According to r²SCAN+rVV10, GeKRbS₃ [C2/m, #12] has an avg. Bader vol. (Rb) of 28.9 Å^3, an avg. Bader vol. (K) of 21.6 Å^3, an avg. Bader vol. (Ge) of 13.2 Å^3 and an avg. Bader vol. (S) of 36.0 Å^3.
According to DFT (r2SCAN), InRh₂Ti₂ [P4/mbm, #127] has a L* of 81, a CIELAB red-green coordinate a* of -1, a CIELAB yellow-blue coordinate b* of 5 and a CIE 1976 a,b chroma of 5.
According to DFT (r2SCAN), SrMnZr2N4 [Cmcm] has an avg. Bader vol. (Sr) of 16.3 Å^3, an avg. Bader vol. (Mn) of 9.6 Å^3, an avg. Bader vol. (Zr) of 11.3 Å^3 and an avg. Bader vol. (N) of 14.5 Å^3.
At the DFT (r2SCAN) level, Ba₃Mg₇Zn₂ [R3̄m, #166] shows a formation energy from the elements of -0.10 eV per atom.